Simulation summary

BFeMo (Pmma)
functional: DFT-r2SCAN
shortest B–B bond length: 1.89 angstrom
distance between the nearest iron and boron atoms: 2.14 angstrom
distance between the nearest molybdenum and boron atoms: 2.32 angstrom

Se3Tl3Tm (P2_1/m)
functional: r²SCAN+rVV10
remark: 4f levels left out
E_hull: 6 meV per atom
D_calc: 7.91 g/cm³
energy of formation including the spin-orbit interaction: -1.047 eV per atom

ScMg2Cu3 (P4/mmm)
functional: DFT-r2SCAN
average volume per atom: 16 Å^3/atom

C22H8F8 (P-1)
functional: r²SCAN+rVV10
2p orbital population per C atom (occupied states): 2.5
band center ε_2p − E_VBM of occupied C states: -5.36 eV
1s orbital population per H atom (occupied states): 0.7
band center ε_1s − E_VBM of occupied H states: -6.07 eV
2p orbital population per F atom (occupied states): 5.1
band center ε_2p − E_VBM of occupied F states: -6.90 eV

Ir3Rh3W2 (Pm)
functional: DFT-r2SCAN
D(E_F): 0.64 per eV per atom

RhY2Zn16 (R3m)
functional: DFT-r2SCAN
real dielectric function ε_1(633 nm): -5.3
imaginary relative permittivity (2nk) at 633 nm: 19

Ga3Sn3Y2 (Pmmm), 119Sn Mössbauer spectrum
functional: DFT-r2SCAN
site-averaged isomer shift δ_IS (CaSnO3 or SnO2 reference): 2.21 mm/s

NbO12Y6 (R-3)
functional: r²SCAN shifted to the HSE06 gap
refractive index at 589 nm (E ⊥ c): 2.89
index of refraction along c at a wavelength of 589 nm: 2.55

I6LiSn2Tl (R3)
functional: r²SCAN+rVV10
formation enthalpy: -0.7 eV per atom

Cl6CoHf (C2/c)
functional: DFT-HSE06
calculated E_g^dir: 4.36 eV
bandgap calculated with spin–orbit coupling (SOC): 4.32 eV

As2BiSn (R-3m)
functional: r²SCAN+rVV10
average Bader volume per Sn atom: 21.9 Å^3
average Bader volume per Bi atom: 25.9 Å^3
average Bader volume per As atom: 25.9 Å^3

Ag2BiSbTe4 (P2/m)
functional: r²SCAN+rVV10
Ag 4d partial density of states at the Fermi level per eV per Ag atom: 0.035
Bi 6s partial density of states at the Fermi level per eV per Bi atom: 0.016
Bi 6p partial density of states at the Fermi level per eV per Bi atom: 0.062
Sb 5s partial density of states at the Fermi level per eV per Sb atom: 0.059
Sb 5p partial density of states at the Fermi level per eV per Sb atom: 0.12
Te 5s partial density of states at the Fermi level per eV per Te atom: 0.005

HfSnTc (I4/mmm), 119Sn Mössbauer spectrum
functional: DFT-r2SCAN
tin isomer shift referenced to SnO2 or CaSnO3: 1.64 mm/s
ΔE_Q(Sn): 0.39 mm/s
Sn-site V_zz: -4.65 ×10²¹ V/m²
η of the EFG at Sn: 0.00

Na2BaBr4 (Cmcm)
functional: r²SCAN + spin-orbit coupling
spin-orbit-induced spin splitting in the valence band: 0.00 meV
α (VB spin splitting): 0.00 eV Å
conduction-band spin splitting: 0.00 meV
spin-splitting coefficient α for conduction electrons: 0.00 eV Å

MoSe2Te2W (P-6m2)
functional: r²SCAN+rVV10
compression modulus: 46 GPa

Al2EuSi2 (P-3m1)
functional: DFT-r2SCAN
average Bader volume per Eu atom: 20.2 Å^3
average Bader volume per Al atom: 8.7 Å^3
average Bader volume per Si atom: 34.8 Å^3

NaPtUS3 (Cmcm)
functional: DFT-r2SCAN
formation enthalpy: -1.3 eV per atom

alumohydrocalcite (CaAl2(CO3)2(OH)4·4H2O)
functional: r²SCAN+rVV10
2p orbital population per O atom (occupied states): 5.0
band center ε_2p − E_VBM of occupied O states: -3.32 eV

AuCuInRh (Pmmm)
functional: DFT-r2SCAN
In-site V_zz: 9.16 ×10²¹ V/m²
η of the EFG at In: 0.17
In quadrupolar coupling constant C_Q (absolute value): 171 MHz
maximum indium nuclear quadrupole resonance (NQR) frequency: 28.4 MHz

La7Ru3 (Pnma), 99Ru Mössbauer spectrum
functional: DFT-r2SCAN
average isomer shift relative to Ru metal: 0.15 mm/s

S8Zr5 (C2/m)
functional: DFT-r2SCAN
remark: metallic, and in good metals electrons carry most of the heat
B/G ratio: 1.67
longitudinal wave speed c_L: 5.45 km/s
transverse wave speed c_T: 3.14 km/s
mean sound velocity v_m: 3.49 km/s
T_Debye: 373 K
minimum lattice thermal conductivity κ_min: 0.84 W m⁻¹ K⁻¹

C2S2ScY3 (P3m1)
functional: DFT-HSE06
calculated E_g^dir: 1.03 eV
bandgap calculated with spin–orbit coupling (SOC): 0.61 eV

GaLa2Mg3Ni2 (Cm)
functional: DFT-r2SCAN
elastic tensor component C11: 100 GPa
elastic tensor component C12: 40.5 GPa
elastic tensor component C13: 36.9 GPa
elastic tensor component C22: 89.0 GPa
elastic tensor component C23: 55.6 GPa
elastic tensor component C33: 82.6 GPa

Ag7NbS6 (Pc)
functional: DFT-HSE06
calculated band gap: 1.8 eV